First-principles data

crystal, symmetry, system, theory, remark, result, measured
cubic AuSb, "Fm-3m, #225", "(110) slab, slab thickness = 8.0 Å", DFT-r2SCAN, -, average nearest-neighbor distance 2.778 angstrom; geometric slab thickness excluding atomic radii 5.911 angstrom; shortest interatomic distance d_min 2.736 angstrom, -
monoclinic F6Ni2Sr, "C2/m, #12", -, BLYP, -, maximum spin magnetic moment on a single atom 1.684 μB, -
AgBC4N4, P-43m, "Lu substituting for Ag, 1 in 4", DFT-r2SCAN, "doubtful: differences from other cells or methods may come from unequal k-meshes, smearings or other settings", maximum spin magnetic moment on a single atom 0.164 μB, -
In4S3Se3, C2, "(100) surface, 9.8 Å film", DFT-r2SCAN, -, γ_surf 0.37 J m-2, -
Sc2Rh5P2, P4/mmm, -, DFT (LDA), -, average DOS within approximately ±0.4 eV of the Fermi level 0.528 states/eV per atom, -
tetragonal Ga2InMg9, "P4/mmm, #123", -, DFT-r2SCAN, "doubtful: the k-mesh, or the interpolation on it, may be too coarse", unit-cell parameter a 4.359 angstrom; c-axis length 13.14 angstrom, -
monoclinic Se6TeTi2, "C2/m, #12", "2D sheet, 2-layer slab", HSE12, -, IP 5.72 eV, -
monoclinic Al5NbTi4, "Cm, #8", "neutral vacant titanium site (VTi) (next to 9 Al and 3 Ti), pure-element reservoirs, 30-atom supercell", DFT-PBEsol, -, defect formation energy 2.01 eV, -
rhombohedral Ga3HfZn3, "R-3m, #166", -, SevenNet-0 (machine-learned potential), -, G_Hill 29.12 GPa; Young's modulus E in the Hill approximation 77.38 GPa; elastic tensor component C11 132.2 GPa; elastic tensor component C12 64.13 GPa; elastic tensor component C13 48.27 GPa; elastic tensor component C33 101.6 GPa, -
orthorhombic BeSe2Zn, "Pmc21, #26", "neutral zinc-on-beryllium antisite defect (ZnBe), simulation box of 32 atoms", evGW0@r²SCAN, -, calculated widest DOS gap near the Fermi level E_F 3.810 eV; calculated energy separation between the highest filled and lowest empty states 3.810 eV, -
double perovskite Bi2MnNiO6, "P21/c, #14", "neutral manganese-on-nickel antisite defect (MnNi), simulation box of 40 atoms", HISS, doubtful, calculated widest DOS gap near the Fermi level E_F 0.855 eV, -
orthorhombic Ba3Br4Mg2S4Sr, "Amm2, #38", -, DFT-PBEsol, -, ΔH_mix relative to Ba2MgS2Br2 (I4/mmm) and Sr2MgS2Br2 (I4/mmm) 1.361 meV per atom, -
tetragonal O3W, "P-421m, #113", "germanium incorporated on the tungsten sublattice (GeW), 1 out of 8", DFT-PBEsol, "doubtful: the moment doesn't fit the electron count, so bands are partly filled on this k-mesh", calculated widest DOS gap near the Fermi level E_F 1.210 eV; calculated energy separation between the highest filled and lowest empty states 0.000 eV, undoped O3W (P21/c): band gap = 2.7 eV (indirect)
V5Mo2, -, "(100) film, about 9 Å thick ({332} on the underlying cubic axes), with Nb for the outermost V", DFT-HSE06, -, calculated band gap 0.00 eV, -
monoclinic HfSe2Te2Zr, "Pm, #6", "2D sheet, 1 ML", DFT (LDA), -, average DOS within approximately ±0.2 eV of the Fermi level 0.213 states/eV per atom, -
Ga4Al2P3Sb3, P3m1, "In substituting for Ga (site 4 of 4), 1 in 12", DFT (LDA), doubtful: it includes the strain energy of another functional's geometry, substitutional energy 0.02 eV, -